Simulation summary

## calcium bismuth palladium oxide CaBi2PdO6 (R3, no. 146)
r²SCAN results
electron Frohlich coupling: 2.43
electron polaron binding: 102 meV
electron polaron mass: 1.7 m_e
hole Frohlich coupling: 3.28
hole polaron binding: 138 meV
hole polaron mass: 3.9 m_e

## barium yttrium zinc oxide BaY2ZnO5 (Pnma, no. 62)
r²SCAN results
electron Frohlich coupling: 3.04
electron polaron binding: 191 meV
hole Frohlich coupling: 3.32
hole polaron binding: 208 meV
mean longitudinal polar phonon: 60 meV

## Ca3In2Si3O12 (Ia-3d, no. 230)
r²SCAN results
electron Frohlich coupling: 1.98
electron polaron binding: 139 meV
electron polaron mass: 0.64 m_e
mean longitudinal polar phonon: 68 meV

## thallium lutetium sulfide TlLuS2 (R-3m, no. 166)
r²SCAN results
electron Frohlich coupling: 2.29
electron polaron binding: 64 meV
electron polaron mass: 1.3 m_e
hole Frohlich coupling: 1.56
hole polaron binding: 43 meV
hole polaron mass: 0.49 m_e